{"formula": "As4Ca2CeTh", "sg": "P2/m", "xc": "r2SCAN+rVV10", "electron density of states mass [m_e]": 12, "effective density of conduction states at 300 K [per cm³]": 1e+21, "distance to the next conduction band [eV]": 0.04, "hole mass [m_e]": 1.0, "hole density of states mass [m_e]": 1.5, "effective density of valence states at 300 K [per cm³]": 4.5e+19}
{"formula": "CeCu2Na2S4", "sg": "C2/m", "xc": "DFT-r2SCAN", "electron density of states mass [m_e]": 27, "effective density of conduction states at 300 K [per cm³]": 3.5e+21, "distance to the next conduction band [eV]": 0.00, "hole mass [m_e]": 1.4, "hole density of states mass [m_e]": 4.0, "effective density of valence states at 300 K [per cm³]": 2e+20}
{"formula": "NO2SnY", "sg": "P6_3cm", "xc": "DFT-r2SCAN", "electron density of states mass [m_e]": 0.37, "effective density of conduction states at 300 K [per cm³]": 5.6e+18, "distance to the next conduction band [eV]": 0.58, "hole mass [m_e]": 3.2, "hole density of states mass [m_e]": 7.9, "effective density of valence states at 300 K [per cm³]": 5.5e+20}
{"formula": "TlMgSbCl6", "sg": "P312", "xc": "r2SCAN+rVV10", "electron density of states mass [m_e]": 2.2, "effective density of conduction states at 300 K [per cm³]": 8e+19, "distance to the next conduction band [eV]": 0.17, "hole mass [m_e]": 2.1, "hole density of states mass [m_e]": 2.0, "effective density of valence states at 300 K [per cm³]": 6.9e+19}
{"formula": "Br6InSrY", "sg": "P-31c", "xc": "r2SCAN+rVV10", "electron density of states mass [m_e]": 2.7, "effective density of conduction states at 300 K [per cm³]": 1.1e+20, "distance to the next conduction band [eV]": 0.06, "hole mass [m_e]": 0.78, "hole density of states mass [m_e]": 0.74, "effective density of valence states at 300 K [per cm³]": 1.6e+19}
{"formula": "Li3PaPb2Se6", "sg": "C2/m", "xc": "r2SCAN+rVV10", "electron density of states mass [m_e]": 22, "effective density of conduction states at 300 K [per cm³]": 2.6e+21, "distance to the next conduction band [eV]": 0.12, "hole mass [m_e]": 0.48, "hole density of states mass [m_e]": 0.61, "effective density of valence states at 300 K [per cm³]": 1.2e+19}
{"formula": "BaPuF6", "sg": "Fm-3m", "xc": "DFT-r2SCAN", "electron density of states mass [m_e]": 27, "effective density of conduction states at 300 K [per cm³]": 3.5e+21, "distance to the next conduction band of its spin [eV]": 0.00, "distance to the conduction bottom of the other spin [eV]": 1.67, "hole density of states mass [m_e]": 32, "effective density of valence states at 300 K [per cm³]": 4.5e+21}
{"formula": "AuF6Rh", "sg": "R-3", "xc": "DFT-r2SCAN", "electron density of states mass [m_e]": 7.3, "effective density of conduction states at 300 K [per cm³]": 5e+20, "distance to the next conduction band of its spin [eV]": 0.00, "distance to the conduction bottom of the other spin [eV]": 1.71, "hole mass [m_e]": 2.7, "hole density of states mass [m_e]": 9.1}
{"formula": "LaNaSe4", "sg": "P4/nbm", "xc": "r2SCAN+rVV10", "electron density of states mass [m_e]": 3.5, "effective density of conduction states at 300 K [per cm³]": 1.7e+20, "distance to the next conduction band [eV]": 0.15, "hole mass [m_e]": 0.54, "hole density of states mass [m_e]": 0.95, "effective density of valence states at 300 K [per cm³]": 2.3e+19}
{"formula": "CdP2Sr2", "sg": "Cmc2_1", "xc": "r2SCAN+rVV10", "electron density of states mass [m_e]": 0.20, "effective density of conduction states at 300 K [per cm³]": 2.3e+18, "distance to the next conduction band [eV]": 0.56, "hole mass [m_e]": 0.52, "hole density of states mass [m_e]": 0.63, "effective density of valence states at 300 K [per cm³]": 1.3e+19}
{"formula": "K2N4O12Pd", "sg": "P2_1/c", "xc": "DFT-r2SCAN", "electron density of states mass [m_e]": 27, "effective density of conduction states at 300 K [per cm³]": 3.5e+21, "distance to the next conduction band [eV]": 0.00, "hole density of states mass [m_e]": 28, "effective density of valence states at 300 K [per cm³]": 3.7e+21, "distance to the next valence band [eV]": 0.00}
{"formula": "F6HgNi2", "sg": "P-31m", "xc": "r2SCAN+U", "electron density of states mass [m_e]": 0.52, "effective density of conduction states at 300 K [per cm³]": 9.3e+18, "distance to the next conduction band of its spin [eV]": 2.56, "hole mass [m_e]": 3.8, "hole density of states mass [m_e]": 5.8, "effective density of valence states at 300 K [per cm³]": 3.5e+20}